DFT results

- 4H-silicon carbide, (P(Si) + Be(Si)) complex, 4H host, defect with charge -1 and Cs point-group symmetry: DFT (r2SCAN) average distance between the defect P atom and 3 neighboring C atoms 1.809 Å, total spin magnetic moment 0 μ_B